Calculated properties

surface-bound SiF on the mixed Ni/Si-terminated (111) plane of NiSi, 1.16 nm² surface supercell by rev-vdW-DF2 (remark: not checked against measurements; lies above a mixture of thinner and denser layers in rev-vdW-DF2) → adlayer formation energy per adsorbate at 5.2 nm⁻², from HF(g), SiH₄(g) and H₂(g) -1.59 eV
OH adsorbed on Mo(111), 1.2 nm² surface supercell by r2SCAN+rVV10//rev-vdW-DF2 (remark: the surface itself rearranges; at best metastable in rev-vdW-DF2) → average formation energy per adsorbate at a coverage of 14.1 nm⁻², relative to gas-phase H₂O and H₂ -1.18 eV
layer of N(ads) on Si-terminated C49-TiSi₂(021) (axis convention a < c < b), 1.36 nm² surface supercell by r2SCAN+rVV10//rev-vdW-DF2 (remark: not checked against measurements; the surface itself rearranges; at best metastable in rev-vdW-DF2; may be far too high, as forms that rebuild the surface were set aside) → mean energy of formation per adsorbate from N₂(g) at 16.2 per nm² -1.06 eV
adsorbed layer of SiH₃ on Si-terminated NbSi₂(101̄2), 1.53 nm² surface supercell by r2SCAN+rVV10//rev-vdW-DF2 (remark: not checked against measurements; at best metastable in rev-vdW-DF2; lies above a mixture of thinner and denser layers in rev-vdW-DF2) → average formation energy per adsorbate at a coverage of 9.1 nm⁻², relative to gas-phase SiH₄ and H₂ -0.20 eV
OH adlayer on Mo/Si-terminated t-MoSi₂(110), 1.25 nm² surface supercell by RPBE//rev-vdW-DF2 (remark: not checked against measurements; at best metastable in rev-vdW-DF2; lies above a mixture of thinner and denser layers in rev-vdW-DF2) → average formation energy per adsorbate at a coverage of 12.0 nm⁻², relative to gas-phase H₂O and H₂ -0.17 eV
an adlayer of atomic H on Al/Rh-terminated RhAl(110), 1.01 nm² cell by optB88-vdW//rev-vdW-DF2 (remark: not checked against measurements) → mean energy of formation per adsorbate from H₂(g) at 15.8 per nm² -0.20 eV, mean energy of formation per adsorbate from H₂(g) at 17.8 per nm² -0.12 eV, mean energy of formation per adsorbate from H₂(g) at 21.8 per nm² 0.00 eV, mean energy of formation per adsorbate from H₂(g) at 23.7 per nm² 0.06 eV
surface-bound CH on the mixed Co/Si-terminated (110) plane of CoSi₂, 1.21 nm² surface supercell by r2SCAN+rVV10//rev-vdW-DF2 (remark: not checked against measurements; the surface itself rearranges) → average formation energy per adsorbate at a coverage of 9.9 nm⁻², relative to gas-phase CH₄ and H₂ 1.38 eV, average formation energy per adsorbate at a coverage of 12.4 nm⁻², relative to gas-phase CH₄ and H₂ 1.76 eV
adsorbed O atoms on the Si-terminated RhSi(011) facet, MnP prototype, axis order b < a < c, 1.58 nm² surface supercell by rev-vdW-DF2 (remark: not checked against measurements; the surface itself rearranges; at best metastable in rev-vdW-DF2; may be far too high, as forms that rebuild the surface were set aside) → mean energy of formation per adsorbate from O₂(g) at 15.2 per nm² -2.20 eV